Calculated properties

At the r2SCAN+rVV10 level, the reaction ZnEt* → Zn* + Et* (further dissociation; following ZnEt2 → ZnEt* + Et*; the grafted Zn is bonded to three Rh of the surface) on uncovered Rh(111) surface (slab model with a 0.99 nm² lateral cell) (remark: r2SCAN+rVV10's magnetism here may be an artefact) shows a transition-state interatomic distance of the Zn–C bond broken in the reaction of 2.70 Å and a lower bound on the imaginary mode frequency at the first-order saddle point of 53 cm⁻¹.